First-principles data

| Crystal | System | Theory | Length of the new Ge-Si bond in the product [Å] | Length of the new H-Si bond in the product [Å] |
|---|---|---|---|---|
| clean Si(001)-(2×1) modelled with a four-dimer supercell | reaction GeH4(g) → GeH3* + H* (dissociative adsorption) at the two atoms of one dimer (bare Si and bare Si), surface cell area 1.18 nm² | r2SCAN+rVV10 | 2.38 | 1.49 |